formula & space group & case & method & remark & result \\
\hline
CaYSn$_2$ & No. 123 & - & HSE06 & - & DOS near E$_F$ (about ±0.4 eV) 0.489 states/eV per atom \\
Mg$_2$C$_3$ & No. 12 & Li atom occupying a Mg lattice site, 1-in-24 replacement & r²SCAN & - & a 4.712 Å; b 4.683 Å; unit cell dimension c 5.096 Å; average of the 6 shortest interatomic distances from the doping site 2.393 Å; relative change in volume per atom 0.250 % \\
KAs & No. 19 & - & HSE06 & - & theoretical band gap 1.32 eV \\
Sr$_2$CaPdAl$_3$Ge$_2$ & No. 38 & - & HSE06 & - & theoretical band gap 0.00 eV \\
CdSn$_3$Te$_4$ & No. 123 & Cu atom occupying a Sn lattice site (site 1 of 2), 1-in-12 replacement & r2SCAN+SOC & - & DOS near E$_F$ (about ±0.4 eV) 0.251 states/eV per atom \\
ZrPtZnIn & - & slab model of the (110) surface, approx. thickness 9 Å, Sn instead of the outermost In & HSE06 & - & theoretical band gap 0.00 eV \\
LuNbO4 & C2/m & (001) surface, 13.5 Å film & N12 & doubtful: it includes the strain energy of another functional's geometry & surface energy γ 1.00 J/m^2 \\
WMoRu$_3$Co$_3$ & No. 187 & Fe atom occupying a Ru lattice site, 1-in-9 replacement & WC & doubtful: it includes the strain energy of another functional's geometry & energy of substitution 0.12 eV \\
WCo$_5$ & No. 189 & - & r²SCAN & doubtful & formation energy from the elements 0.14 eV atom⁻¹ \\
IrTe$_6$Br$_3$ & No. 167 & Co atom occupying an Ir lattice site, 1-in-4 replacement & r2SCAN+rVV10 & - & a 14.78 Å; unit cell dimension c 9.809 Å; average of the 6 shortest interatomic distances from the doping site 2.613 Å; relative change in volume per atom -0.608 % \\
Sr$_6$Hg$_4$SnGe$_3$ & No. 5 & - & PBEsol & - & volume per atom 30.1 Å³/atom \\
MoSiC$_2$(11$\bar{2}$0) & No. 160 & t$_{film}$ = 6.2 Å & r²SCAN & - & DOS near E$_F$ (about ±0.2 eV) 0.237 states/eV per atom \\
alpha-Sr2CrO4 & I4/mmm & (001) surface, 6.3 Å film & r²SCAN & - & work function Φ 3.08 eV \\
LaSc$_2$Zn & No. 123 & Lu atom occupying a Sc lattice site, 1-in-16 replacement & r2SCAN+SOC & doubtful: it includes the strain energy of another functional's geometry & energy of substitution 0.02 eV \\
HfSn$_2$GeO$_8$(010) & No. 65 & t$_{film}$ = 10.0 Å & HISS+SOC & - & valence band maximum below the vacuum level 9.08 eV \\
Y$_4$ScAg$_5$(110) & No. 123 & t$_{film}$ = 5.0 Å & PBEsol & - & DOS near E$_F$ (about ±0.2 eV) 1.155 states/eV per atom \\